compound  symmetry  case  theory  min. B-N distance at max. stress (neighbors defined at zero strain) [Å]  d_max(B–N) at peak stress over pairs that are neighbors at zero strain [Å]
boron nitride  P63/mmc  layered hexagonal structure, (0001)[2-1-10] shear, other stresses relaxed  r2SCAN+rVV10  1.44  1.44